Calculated properties

AgCu2O4 (P21) by DFT-r2SCAN -> maximum atomic magnetic moment μ_max 0.44 μ_B, saturation magnetization 0.00 T, Fermi-level spin polarization magnitude 0.00 %, energetic preference for ferromagnetism over the lowest-lying alternative ordering -13 meV per magnetic atom
Ag₂Al₅Mn₉ (P4/mmm) by DFT-r2SCAN (remark: the magnetic order is undecided) -> maximum atomic magnetic moment μ_max 3.83 μ_B, saturation magnetization 0.00 T, Fermi-level spin polarization magnitude 0.00 %, energetic preference for ferromagnetism over the lowest-lying alternative ordering -60 meV per magnetic atom
Cu₂F₂H₃KO₈P₂ (C2/m) by DFT-r2SCAN -> maximum atomic magnetic moment μ_max 0.73 μ_B, saturation magnetization 0.00 T, energetic preference for ferromagnetism over the lowest-lying alternative ordering -1 meV per magnetic atom
B₂GaMn₅ (I4/mcm) by DFT-r2SCAN -> maximum atomic magnetic moment μ_max 2.70 μ_B, saturation magnetization 1.39 T, Fermi-level spin polarization magnitude 7 %, energetic preference for ferromagnetism over the lowest-lying alternative ordering 40 meV per magnetic atom
Mo₄Ni₃O₁₅ (P-1) by r2SCAN+U+rVV10 -> maximum atomic magnetic moment μ_max 1.69 μ_B, saturation magnetization 0.00 T, energetic preference for ferromagnetism over the lowest-lying alternative ordering -6 meV per magnetic atom
B₂CdIr₅MgNi (Cmmm) by DFT-r2SCAN -> maximum atomic magnetic moment μ_max 0.87 μ_B, saturation magnetization 0.00 T, Fermi-level spin polarization magnitude 0.00 %, energetic preference for ferromagnetism over the lowest-lying alternative ordering -8.2 meV per magnetic atom
GeO₂₄V₅Y₆ (I-4m2) by r2SCAN+U (remark: the magnetic order is undecided) -> maximum atomic magnetic moment μ_max 0.16 μ_B, saturation magnetization 0.02 T, energetic preference for ferromagnetism over the lowest-lying alternative ordering 0.0 meV per magnetic atom
As₉Nd₁₀O₄₀Si (I-4) by DFT-r2SCAN (remark: 4f moments left out; the magnetic order is undecided) -> maximum atomic magnetic moment μ_max 0.18 μ_B, Fermi-level spin polarization magnitude 100 %
NiPt₄ (R-3m) by DFT-r2SCAN (remark: the magnetic order is undecided) -> maximum atomic magnetic moment μ_max 1.12 μ_B, saturation magnetization 0.00 T, Fermi-level spin polarization magnitude 0.00 %, energetic preference for ferromagnetism over the lowest-lying alternative ordering -1 meV per magnetic atom
O₄PtRh (P2/m) by DFT-r2SCAN (remark: the magnetic order is undecided) -> maximum atomic magnetic moment μ_max 0.38 μ_B, saturation magnetization 0.18 T, Fermi-level spin polarization magnitude 87 %, energetic preference for ferromagnetism over the lowest-lying alternative ordering 1 meV per magnetic atom
BaCaZn (P4/nmm) by DFT-r2SCAN (remark: the magnetic order is undecided) -> maximum atomic magnetic moment μ_max 0.06 μ_B, saturation magnetization 0.01 T, Fermi-level spin polarization magnitude 8 %, energetic preference for ferromagnetism over the lowest-lying alternative ordering 1.7 meV per magnetic atom
Co₄GeP₃ (P2₁/m) by DFT-r2SCAN (remark: the magnetic order is undecided) -> maximum atomic magnetic moment μ_max 0.24 μ_B, saturation magnetization 0.06 T, Fermi-level spin polarization magnitude 47 %, energetic preference for ferromagnetism over the lowest-lying alternative ordering 0.0 meV per magnetic atom